Simulation summary

CuV2O6 in P-1 | HSE06 hybrid DFT (remark: the magnetic order is undecided) | magnetic moment 0.11 μ_B/atom